crystal & symmetry & case & method & E(ε) − E(0) [meV/atom] & σ$_{uniaxial}$ (tensile > 0) [GPa] \\
\hline
CeFeGe$_3$ & No. 107 & uniaxially strained by -1% along [001] & rSCAN & 1.038 & -1.450 \\